First-principles data

Q: What does PBEsol on HSE06 geometries give for the V(O)–Al(Ge) center in alpha-quartz GeO2 (charge 0, spin 1/2, about C1 symmetry, nucleus: O with 2 Ge at 1.74 to 1.78 Å, 1.78 Å from the atom with the most spin)?
A: The ¹⁷O A_iso is -23.4 MHz, the axial component of the ¹⁷O hyperfine tensor, (A∥ − A_iso)/2 is -22.2 MHz and the Voronoi spin population of the atom is 0.132 electrons.

Task: estimate the HISS result for the O(i)–P(Si) center in low quartz (SiO2) (net spin moment: 1 μB for charge 0, 0 μB for charge -1, metastable defect configuration for charge 0) (remark: such values missed their lab check).
Answer: Franck–Condon energy E_FC in final charge state 0, from the ground-state geometry of initial charge state -1 2.21 eV and Franck–Condon energy E_FC in final charge state -1, from the ground-state geometry of initial charge state 0 2.33 eV

Q: What does r²SCAN give for an O atom (bonded to 2 In and 2 Zn; 3.52 Å from the defect) at interstitial H (charge +1; as a hydroxyl; nearest metals Zn at 2.2 Å, Zn at 2.5 Å, In at 2.7 Å, In at 2.8 Å and Zn at 2.8 Å) in amorphous In-Zn oxide (In:Zn = 1:3) (remark: such values missed their lab check; a learned potential made the glass)?
A: The ¹⁷O quadrupolar coupling constant C_Q is -3.94 MHz and the quadrupole asymmetry parameter η is 0.53.

Q: What does HSE06 give for the Pd(i) defect in cubic Sc2O3?
A: The minimum Pd–O interatomic distance in charge state +4 is 1.99 Å, the minimum Pd–O interatomic distance in charge state +3 is 2.02 Å, the minimum Pd–O interatomic distance in charge state +2 is 2.17 Å, the minimum Pd–O interatomic distance in charge state +1 is 2.17 Å and the minimum Pd–O interatomic distance in charge state 0 is 2.15 Å.